DFT results

1. disilicon tritelluride (R-3m): rev-vdW-DF2 density 5.57 g/cm³, energy above competing phases 76 meV/atom, states at Fermi level 0.50 per eV per atom; vs observed: Si2Te3 (hexagonal, P-31c): density = 4.53 g/cm³ (X-ray)
2. tetragonal Ni$_3$Ta: r²SCAN density 12.35 g/cm³, energy above competing phases -73 meV/atom, cohesive energy 5.82 eV/atom, states at Fermi level 0.36 per eV per atom
3. Y2HfO5 (Cmcm): r²SCAN density 5.84 g/cm³, energy above competing phases 50 meV/atom, cohesive energy 7.43 eV/atom
4. CdMg$_2$Te$_3$ (P3m1): r²SCAN+rVV10 density 4.45 g/cm³, energy above competing phases 2 meV/atom, cohesive energy 2.94 eV/atom